| compound | space group | case | theory | remark | result |
|---|---|---|---|---|---|
| interstitial hydrogen near the interface between amorphous SiO₂ and amorphous InGaZnO₄ in model 2 | - | depth of 0.9 Å in amorphous SiO₂ from interface 2, 1 O neighbor(s) in charge state +1, 1 Zn neighbor(s) in charge state -1 | TASK | one site in one model; its depth differs with its charge; the same calculation in HSE06 missed its lab check | effective correlation energy U (negative for negative-U behavior), charge state 0 -3.78 eV |
| C | Fd-3m | Ti on C's site at the intrinsic stacking fault on (111), charge 0 | r2SCAN (VASP) | - | Bader charge of Ti at the site nearest the fault plane 1.6 e; closest titanium–carbon contact at the position nearest the plane of the fault 1.849 angstrom; off-site shift Δr(Ti) at the site closest to the fault 0.03 angstrom; Bader charge of Ti far from the fault 1.6 e; shortest nearest-neighbour distance d(Ti–C) at a site remote from the fault 1.833 angstrom; off-site shift Δr(Ti) at a site remote from the fault 0.03 angstrom |
| B82-Zr₂Al | P6₃/mmc | after r2SCAN structural relaxation | LAK + Boltzmann transport with a constant mean free path | the same calculation in r2SCAN missed its lab check; a component's sign depends on the scattering that is assumed | initial slope dρ_H/dB of the ordinary Hall resistivity for B ∥ a at 295 K (negative if electron-like) 0.271 ×10⁻¹⁰ m³/C; weak-field ordinary Hall constant at 295 K for a c-axis field (positive if hole-like) 3.85 ×10⁻¹⁰ m³/C; ordinary Hall effect (OHE) coefficient averaged over orientations at 295 K (weak field, negative for electrons) 1.46 ×10⁻¹⁰ m³/C |
| one H atom captured by and sitting in an O vacancy of amorphous InGaZnO₄ | - | 4-site average, local environment 3 In + 1 Ga | HSE06 hybrid DFT | a learned potential made the glass; not checked against measurements; the RPA puts such levels lower in energy; leaves out sites that trap nothing; some of its traps are shallow in r2SCAN, and may ionise in a larger cell | transition level ε(+1/-1) measured down from the CBM -0.99 eV; thermodynamic transition level ε(+1/-1) measured downwards from the CBM, after any downhill hop in each charge state -1.15 eV |
| elementary step TaBr₅* + AlI₂* → TaBr₄* + AlBrI₂* on Al-terminated Al₃Ta(110) | - | - | rev-vdW-DF2 | this method puts whole depositions too far uphill | ΔE of reaction with adsorbates at infinite separation -1.53 eV |
| the gas-phase ion-pair formation e⁻ + InMe(O2CH) → In(O2CH)⁺ + CH3⁻ + e⁻ | - | - | ωB97M-V//ωB97X-D3(BJ) | not checked against measurements | thermochemical onset at 0 K 9.79 eV |
| neutral Cr atom interacting with a neutral Y atom in vacuum | - | lowest-energy state found, with respect to the isolated atoms | scalar-relativistic CCSD(T) | not checked against measurements; less sure, as one determinant describes the pair poorly | pair potential V(r) at r = 1.6 Å 5.396 eV |
| bare Ru(0001) following fluorine adsorption, 15.9 × 10¹⁴ cm⁻² F added | - | removal of one surface atom as Ru(g), 0.76 nm² surface cell | RPBE//r2SCAN+rVV10 | not checked against measurements; an upper bound | minimum removal energy over the sites sampled, any ligands coming from the surface 5.68 eV |
| hexagonal Li₂Ca | - | after r2SCAN structural relaxation | DFT (PBEsol) | - | areal ballistic conductance for transport normal to the (0001) plane 0.410 ×10¹⁵ S/m²; areal ballistic conductance for transport normal to the (101̄0) plane 0.571 ×10¹⁵ S/m²; areal ballistic conductance for transport normal to the (112̄0) plane 0.585 ×10¹⁵ S/m²; areal ballistic conductance for transport normal to the (101̄1) plane 0.553 ×10¹⁵ S/m² |
| alpha-quartz GeO₂ | - | Cu at an interstitial site, ground-state configuration along the migration path | DFT (PBEsol) | not checked against measurements | min eig(Pij), elastic dipole tensor, q = +1, EF − E_VBM = 0 (positive for expansion) 0.8 eV; elastic dipole tensor, middle principal component, q = +1, EF at VBM, positive if the defect expands the lattice 2.2 eV; elastic dipole tensor, max. principal value (q = +1, EF at VBM, > 0 for expansion) 3.4 eV |
| lone Mo adatom on TiN(111) with a complete NH adlayer where the next N atoms would sit | - | non-reacted adsorption configuration | RPBE | the same calculation in r2SCAN+rVV10 missed its lab check; rests on an intact structure that is metastable against reacting with the surface; an idealized termination | energy gain on adsorption of an isolated atom, E(slab) + E(free atom) − E(adatom/slab) 2.47 eV |
| the gas-phase reaction AsCl2Br → AsCl2 + Br | - | - | a collision-limit estimate on PBE0-D3(BJ) | not checked against measurements | upper-bound log10 k(p→∞) at 200 °C, with k in s⁻¹ -11.4; upper-bound log10 k(p→∞) at 300 °C, with k in s⁻¹ -6.6; upper-bound log10 k(p→∞) at 400 °C, with k in s⁻¹ -3.2 |